First-principles data

HfTi4C2N3 (R3m), Sn dopant on a Ti site (SnTi) (site 3 of 4), 1-in-16 replacement; HISS; near-Fermi-level density of states (DOS, window half-width ≈ 0.4 eV): 0.251 states/eV per atom
In2Bi2SSeTe4 (Cm); OFR2; directionally averaged hole effective mass (harmonic mean): 0.541 m_e
BaRu4Sb12 (Im-3), Ni dopant on a Ru site (NiRu), 1-in-8 replacement; PBEsol; ΔE_sub: -0.45 eV
BaCdOSe (P63mc), Cu dopant on a Cd site (CuCd), 1-in-8 replacement; SevenNet-l3i5+D3(BJ) (machine-learned potential); ΔE_sub: 1.25 eV
Ru3RhPt2 (P3m1), neutral Pt vacancy (VPt) (next to 9 Pt and 3 Ru), calculated in a cell of 54 atoms; r2SCAN+D3(BJ); near-Fermi-level density of states (DOS, window half-width ≈ 0.4 eV): 0.991 states/eV per atom
NaPbIrH6 (F-43m), (110) surface, 5.2 Å film; HSE06; VBM depth below vacuum: 5.30 eV
Pb2Sn4S3Se3 (P2/m), (110) surface, 7.2 Å film; r2SCAN; surface energy: 0.24 J m-2
FeCoPt4Ni4 (P4mm), (110) slab, 7.5 Å thick layer; PET-OMat-S (machine-learned potential); surface energy: 2.14 J m-2